First-principles data

| crystal | symmetry | case | theory | remark | energy ħω_pl of the lowest plasma resonance (highest-conductivity or mean polarisation) [eV] |
|---|---|---|---|---|---|
| NaSc₄Se₅ | R3m, rhombohedral | wavelength: 633, thickness: 200 | PBEsol, for the best-conducting or the mean polarisation | above a zero of ε1 at 1.69 eV that is too damped to count | 17.69 |
| MgZrCu₂ | Fm3̄m, cubic | - | r²SCAN, for the best-conducting or the mean polarisation | - | 13.59 |